{"formula": "Mg3ZnO4", "sg": "Pm-3m", "case": "+2% biaxial strain in the (001) plane, other dimensions held", "xc": "PBE", "computed smallest direct gap [eV]": 2.839}
{"formula": "rock-salt SrSe", "case": "+2.4% [001] uniaxial strain, lateral dimensions fixed", "xc": "PBE+D3(BJ)", "hole mass (harmonic mean over directions) [m_e]": 0.426, "energy relative to the unstrained cell [meV/atom]": 5.298, "uniaxial stress, positive in tension [GPa]": 2.247}
{"formula": "hexagonal TiV", "sg": "P-6m2", "xc": "WC", "density of states within about 0.2 eV of the Fermi level [states/eV per atom]": 1.820, "mean Fermi velocity [10⁵ m/s]": 2.387}
{"formula": "orthorhombic CuGaAsCl", "sg": "I2_12_12_1", "case": "at 4 GPa", "xc": "PBE+D3(BJ)", "remark": "doubtful", "hole mass (harmonic mean over directions) [m_e]": 0.847}
{"formula": "wurtzite InP", "sg": "P6_3mc", "case": "(0001) in-plane biaxial strain of +2%, no out-of-plane cell relaxation", "xc": "PET-OMAD-S+D3(BJ) (machine-learned potential)", "lowest optical phonon at the zone centre (negative if imaginary) [cm⁻¹]": 54.87}
{"formula": "CdZnSe2", "sg": "Cm", "xc": "PBEsol", "volume [Å³ per atom]": 25.2}
{"formula": "NiCuAl2", "sg": "Cmmm", "xc": "SevenNet-l3i5 (machine-learned potential)", "bulk modulus [GPa]": 132}
{"formula": "orthorhombic InAl5Sb2As4", "sg": "Pmm2", "xc": "SevenNet-l3i5 (machine-learned potential)", "lowest optical phonon at the zone centre (negative if imaginary) [cm⁻¹]": 38.61}